DFT results

When Li2SbSe3 (space group C2/m) is calculated with DFT-r2SCAN, the energy of formation is -0.81 eV/atom.
When AgGaAl₄S₈ (space group P4̄2m) is calculated with DFT-r2SCAN, the electron density of states mass is 0.67 m_e, the effective density of conduction states at 300 K is 1.4e+19 per cm³, the distance to the next conduction band is 0.11 eV, the hole mass is 1.3 m_e, the hole density of states mass is 4.7 m_e and the effective density of valence states at 300 K is 2.6e+20 per cm³.
When SrMnRuAs2 (space group I-4m2) is calculated with DFT-r2SCAN, the field gradient Vzz (Sr) is -2.26 ×10²¹ V/m², the field gradient's asymmetry (Sr) is 0.51, the quadrupole coupling size (Sr) is 16.7 MHz, the highest NQR line (Sr) is 2.72 MHz, the field gradient Vzz (Mn) is 3.22 ×10²¹ V/m² and the field gradient's asymmetry (Mn) is 0.64.
When SrSi(AsO4)2 (space group C2/m) is calculated with r²SCAN shifted to the HSE06 gap, the refractive index at 589 nm (at 5° from a) is 1.72, the refractive index at 589 nm (along b) is 1.73 and the refractive index at 589 nm (nearly perpendicular to the ab plane) is 1.77.
When Rh₂NbGa (space group I4/mmm) is calculated with DFT-r2SCAN, the electrons per atom (filled shells, Rh 4d) is 8.2, the band centre from the Fermi level (filled shells, Rh 4d) is -3.32 eV, the electrons per atom (filled shells, Nb 4d) is 4.0, the band centre from the Fermi level (filled shells, Nb 4d) is -3.47 eV, the electrons per atom (filled shells, Ga 4s) is 1.1 and the band centre from the Fermi level (filled shells, Ga 4s) is -7.75 eV.
We ran DFT-r2SCAN on the 99Ru Mössbauer spectrum of ScRu2Ga (space group Fm-3m) and found that its isomer shift against Ru metal (Ru) is -0.45 mm/s and its quadrupole coupling (Ru) is 0.00 mm/s.
When MnTiGeO₆ (space group P4₂nm) is calculated with r²SCAN+U, the energy above hull is 22 meV/atom and the density is 5.16 g/cm³.
When Ba₂Pt₃AuGa₄ (space group P4̄m2) is calculated with DFT-r2SCAN, the plasma frequency is 4.19 eV, the rms Fermi velocity is 5.19 ×10⁵ m/s, the resistivity times mean free path is 15.4 ×10⁻¹⁶ Ω m², the lowest plasma frequency is 2.58 eV, the highest plasma frequency is 4.79 eV and the resistivity times mean free path along best axis is 11.6 ×10⁻¹⁶ Ω m².